[HSE06 ΔSCF on r2SCAN+rVV10 geometries] pristine wurtzite ZnO(101̄0), surface Zn atom (bonded to 3 O, and to Si of the adsorbate; 0.3 Å above the adsorbate-free surface's top heavy atom) beside the adsorbed product of the step Si2Cl6 → SiCl3* + SiCl3* (SiCl3 = trichlorosilyl), θ = 0.75 nm⁻² (remark: its lab check passed, but had no case like this; its calibration, in a metal, may not carry over; the product may have lower forms): BE(Zn 2p3/2) relative to E_vac of the surface prior to adsorption (single-line experimental calibration) = 1026.95 eV